First-principles data

1. Nb6 cluster on freestanding monolayer MoS2 with one in 16 top S atoms missing, lowest form found, unreacted with the surface: PBEsol (remark: the same calculation in r2SCAN+rVV10 missed its lab check; rests on an intact structure that is metastable against reacting with the surface; the program warned about an electronic state) per-atom atomisation energy of the adsorbed cluster into gas-phase atoms, leaving the clean slab 5.96 eV
2. adsorbed Sb3 cluster on fully H-capped 4H-SiC(0001) (one Si–H bond per top-layer Si), lowest form found, unreacted with the surface: r2SCAN+rVV10 (remark: this method missed its lab check) per-atom atomisation energy of the adsorbed cluster into gas-phase atoms, leaving the clean slab 1.86 eV